Calculated properties

## monoclinic hafnium oxide (P21/c, No. 14), magnesium at the hafnium position, net spin 1 μB at charge +1 and 0 μB at charge 0
HSE06 hybrid DFT results
remark: the same atoms are lower as another defect; such barriers missed their lab check, and real ones can be far lower
classical e⁻ capture barrier (CCD curve crossing, q_initial = +1): 2.17 eV